α-Al₂O₃ with a hydroxylated (11̄02) facet carrying terminal OH at 4.1 nm⁻² and bridged OH at 4.1 nm⁻², C atom (bonded to 2 H, C and S) of intact adsorbed EtSH, coverage 0.82 per nm²
functional: r2SCAN+rVV10
remark: at best metastable, as a reacted form is lower
d_C-H: 1.09 Å
bond distance R(C–C): 1.52 Å
d_C-S: 1.83 Å
vertical position with respect to the top non-H surface atom prior to adsorption: 1.6 Å

H–Ge(100)(2×1) with one Ge–H bond per dimer atom, C atom (in CH3; bonded to 3 H, and to Ge of the surface) of the adsorbed product of the step Ge-H* + AlMe2(OiPr) → Ge-Me* + AlHMe(OiPr), coverage 0.78 per nm²
functional: r2SCAN+rVV10
remark: the product may have lower forms
d_C-H: 1.09 Å
d(C–Ge_surf): 1.97 Å
vertical position with respect to the top non-H surface atom prior to adsorption: 1.9 Å

bare Si(100) in the p(2×2) buckled-dimer reconstruction, C atom (in C12H29N3Ta; bonded to 3 H and C; 1.6 Å above the adsorbate-free surface's top heavy atom; one of 2 alike) of reacted Ta(NtBu)(NEt2)3 (split into C12H29N3Ta (on Si) and C4H10N (on Si)), coverage 0.42 per nm²
functional: r2SCAN+rVV10
remark: other products may be lower
d_C-H: 1.09 Å
bond distance R(C–C): 1.52 Å

ZrO₂(1̄11) (monoclinic, hydroxylated, bridging OH at 4.5 nm⁻²), C atom (bonded to 2 H and 2 C) of intact adsorbed Si(nPr)(OMe)3, coverage 0.75 per nm²
functional: r2SCAN+rVV10
remark: a bond of the surface opens
d_C-H: 1.09 Å
minimum C–C bond length: 1.52 Å
C-C bond length (max): 1.54 Å
vertical position with respect to the top non-H surface atom prior to adsorption: 3.1 Å

HfO₂(001) (monoclinic, hydroxylated, bridging OH at 7.6 nm⁻²), C atom (bonded to 3 H and C; one of 2 alike) of intact adsorbed iPrOH, coverage 0.95 per nm²
functional: r2SCAN+rVV10
d_C-H: 1.09 Å
bond distance R(C–C): 1.51 Å
vertical position with respect to the top non-H surface atom prior to adsorption: 3.0 Å

Ru(0001) with a quarter monolayer of atomic oxygen adsorbed at hcp hollows in a (2×2) arrangement, C atom (bonded to H, 2 C and Pt) of intact adsorbed Pt(MeCp)Me3, coverage 0.99 per nm²
functional: r2SCAN+rVV10
remark: partly dissociated, with a bond stretched by over 18%
d_C-H: 1.09 Å
minimum C–C bond length: 1.45 Å
C-C bond length (max): 1.49 Å
d_C-Pt: 2.22 Å
vertical position with respect to the top non-H surface atom prior to adsorption: 2.0 Å

low-cristobalite SiO₂ (101) facet terminated by single silanols at 4.9/nm², C atom (in C7H9MgO3; bonded to H, O and 2 C) of the adsorbed product of the step O-Mg(EtCp)* + O3 → O-Mg(EtCpO3)* (earlier: Mg(EtCp)2 binds at O-H and loses EtCp as EtCpH), coverage 0.61 per nm²
functional: r2SCAN+rVV10
remark: the product may have lower forms
d_C-H: 1.10 Å
d_C-O: 1.44 Å
minimum C–C bond length: 1.50 Å
C-C bond length (max): 1.58 Å
vertical position with respect to the top non-H surface atom prior to adsorption: 2.2 Å

(0001) face of beta-Si₃N₄ bearing 6.0 NH₂ and 6.0 NH species per square nanometre, C atom (in C4H10O2Sb; bonded to 3 H and C; one of 2 alike) of the adsorbed product of the step N-H* + Sb(OEt)3 → N-Sb(OEt)2* + EtOH, coverage 0.67 per nm²
functional: r2SCAN+rVV10
remark: the product may have lower forms
d_C-H: 1.09 Å
bond distance R(C–C): 1.51 Å
vertical position with respect to the top non-H surface atom prior to adsorption: 2.8 Å